Calculated properties

With r2SCAN meta-GGA, we obtain for a substitutional Au impurity at the Ga site (Au_Ga) in monoclinic gallium oxide (Ga sublattice position coordinated by 6 O atoms, mean separation 2.00 Å, total spin magnetization 1 μB (charge state -1), 0 μB (charge state -2)) (remark: it has rearranged away from the named sites; such energies were too low in their lab check) an E_opt (vertical), electron photoionization to the conduction band from charge -2 of 1.77 eV.